DFT results

Within r²SCAN, the (100) surface of TlInF3 (I4/mmm) (4.3 Å film) is found to have a surface energy σ of 0.3 J/m^2.
SrNiF4(010) (Cmc2_1) (14.3 Å film) was studied in HSE (remark: not the ground state), where its largest on-site spin moment equals 1.798 Bohr magnetons.
Within HSE, RuNi3Al4(110) (P4/mmm) (8.3 Å film) is found to have a density of electronic states g(E) within roughly 0.2 eV on either side of the Fermi level of 0.294 states/eV per atom.
Within GGA-PBEsol, the (001) surface of NiAl12 (Im-3) (11.2 Å film) is found to have a theoretical energy band gap of 0.0 eV.
SrMgAu5(100) (I-4m2) (3.6 Å film) was studied in HSE12 (remark: doubtful), where its density of electronic states g(E) within roughly 0.2 eV on either side of the Fermi level equals 0.312 states/eV per atom.
NiO2 (nickel dioxide) (R-3m) was studied in LDA (remark: doubtful: it relaxed to a cell whose proportions differ from the given one's by over 8%), where its volume equals 9 Å3/atom.
Within r²SCAN, Mg2La3In4 (C2/m) is found to have a unit-cell parameter a of 11.78 Å, a b lattice parameter of 4.979 Å, a length of lattice vector c of 9.541 Å, a ρ of 5.930 g/cm³, a mean nearest-neighbor separation of 3.040 Å and a lattice parameter β (conventional cell) of 112.3 deg.
Within HSE, the (110) surface of MgAuIn (F-43m) (9.1 Å film) (remark: doubtful: it includes the strain energy of another functional's geometry) is found to have a surface energy σ of 0.8 J/m^2.
A (111) film of La6CSb2 (about 12 Å thick (on the ordered crystal's own axes), with Y for the outermost La) was studied in HSE, where its theoretical energy band gap equals 0.0 eV.
A neutral N vacancy in ScCoBN (P4/nmm) (32-atom cell, from the pure elements) was studied in HSE (remark: doubtful: it includes the strain energy of another functional's geometry), where its formation energy equals 3.2 eV.
The point defect Pt_{W}⁰ in W2Mo7Pt3 (Pm) (24-atom cell) was studied in HSE, where its density of electronic states g(E) within roughly 0.4 eV on either side of the Fermi level equals 0.594 states/eV per atom.
The point defect Sb_{i}⁰ in Sb3Se2 (R-3m) (35-atom cell) was studied in v2-sregTM, where its density of electronic states g(E) within roughly 0.4 eV on either side of the Fermi level equals 0.360 states/eV per atom.